First-principles data

Formula	System	Method	Electron affinity χ [eV]
GaAl$_{2}$As$_{3}$	(010)-oriented film, ~12 Å thick ({110} of the parent cubic lattice)	PW91	4.12